First-principles data

GaAl2PAs2 (space group I-4m2); GFN1-xTB (tight binding); elastic constant C44 41.37 GPa; Poisson's ratio (Hill average) 0.288; Vickers hardness (empirical estimate) 4.837 GPa; longitudinal speed of sound in a polycrystal 5.324 km/s; transverse speed of sound in a polycrystal 2.903 km/s; elastic Debye temperature 343.2 K
SiSe2 (space group C2); HSE06@PBE; calculated smallest direct gap 2.519 eV
Sr4MoMn3O12 (space group P4/mmm); r2SCAN meta-GGA; net moment 0.55 μB per atom
Si2CGe (space group Cm); PET-MAD-S 1.6 (machine-learned potential); energy of formation 0.18 eV per atom
Ta3Sn (space group Pm-3n); DFT (PBEsol); lattice constant a 5.263 Å; density 15.07 g/cm³; mean distance to the nearest neighbour 2.709 Å; shortest distance from Ta to its first shell of neighbours 2.632 Å; longest distance from Ta to its first shell of neighbours 3.223 Å [experimental value: a = 5.278 Å (beta-W type, polycrystal, X-ray diffraction)]
GeSi2N4 (space group Pm), -0.8% biaxial strain in the (100) plane; DFT (PBE); volume 11.3 Å³ per atom
PtNi3GeSi3 (space group Pm); SevenNet-l3i5 (machine-learned potential); volume 13.3 Å³ per atom
CaBi2Pb (space group P4/mmm); DFT (PBEsol); volume 29.5 Å³ per atom
NaLaAlTaO6 (space group F-43m), on the lattice of NaLaFeTaO6; DFT (PBEsol); mean distance to the nearest neighbour 2.052 Å; mean distance from the Al site to its 6 nearest neighbours 1.876 Å
PbSi5C3Ge3 (space group P3m1), +2.25% uniaxial strain along [1-100]; GFN1-xTB (tight binding); volume 17.9 Å³ per atom
AsSbCl3I3 (space group P3); PBE+D3(BJ); elastic constant C33 12.27 GPa; elastic constant C44 3.26 GPa; Poisson's ratio (Hill average) 0.193
Ca4BiI5 (space group I4/mmm); HSE06@PBE; calculated band gap 2.55 eV